[TASK on r2SCAN geometries] InAlP2 (P-4m2) with S on 6.25% of the P sites (1.4×10²¹ cm⁻³), ordered alloy, periodic array of neutral dopants, at the undoped r2SCAN lattice, no spin-orbit coupling (remark: the same calculation in HSE06 missed its lab check; the sampled k-points may miss some valleys): optical effective mass of the undoped host with the same number of electrons added in a jellium background = 0.455 m₀, unscreened Drude plasma energy with the dopants replaced by jellium at the same free-electron density = 2.03 eV
[DFT-r2SCAN] amorphous multicomponent oxide with In, Ga and Zn cations in a mole ratio of 1:2:1, Ga atom (neighbours O at 1.89, 1.90, 1.92, 1.93 and 1.94 Å; nearest metal Ga at 3.03 Å; 2.58 Å from the defect) at interstitial H (charge +1; as a hydroxyl; nearest metals Ga at 2.3 Å, Ga at 2.6 Å, In at 2.7 Å, Ga at 2.8 Å and In at 3.0 Å) (remark: not checked against measurements; a learned potential made the glass; without the cell's charged background, about 0.2 eV higher per unit of positive charge; with the core hole its sign may differ): Ga 1s binding energy shift in the initial-state approximation, relative to the Ga mean in the pristine film = 0.01 eV, Ga 1s binding energy shift in the initial-state approximation, relative to the same atom without the defect = 0.51 eV